Au on the Pd(100) seed (0.05 ML/s deposition at 342 K)
functional: GGA-PBE
intralayer diffusion barrier: 0.594 eV
energy barrier for descending a step: 0.502 eV

polar HfO<sub>2</sub> containing a three-coordinate vacancy with Δμ(O) set to −2.6 eV
functional: r²SCAN (Freysoldt)
ionic relaxation energy for the first excess electron: 1.04 eV
optical depth of the first trapped electron: 3.27 eV
E<sub>bind</sub>: 0.000 eV